La2YCoBi [P4/mmm, No. 123] was studied in r2SCAN+rVV10, where its states at the Fermi level per eV per atom of its element (La 5d) equals 0.96, its states at the Fermi level per eV per atom of its element (La 4f) equals 0.12, its states at the Fermi level per eV per atom of its element (Y 4d) equals 0.74, its states at the Fermi level per eV per atom of its element (Co 3d) equals 0.30, its states at the Fermi level per eV per atom of its element (Bi 6s) equals 0.014 and its states at the Fermi level per eV per atom of its element (Bi 6p) equals 0.087.
Within DFT (r2SCAN), La2Co3Ge5 [Ibam, No. 72] is found to have a states at the Fermi level of 0.55 per eV per atom.
Tl2CoCr2Se6 [C2/m, No. 12] was studied in DFT (r2SCAN), where its electrons per atom (filled shells, Tl 6s) equals 1.8, its band centre from the Fermi level (filled shells, Tl 6s) equals -5.12 eV, its electrons per atom (filled shells, Tl 6p) equals 1.0, its electrons per atom (filled shells, Co 3d) equals 7.7, its band centre from the Fermi level (filled shells, Co 3d) equals -1.55 eV and its electrons per atom (filled shells, Cr 3d) equals 4.7.
C14H18Br2HgN2 [P-1] was studied in hybrid DFT (HSE06), where its calculated band gap equals 4.61 eV.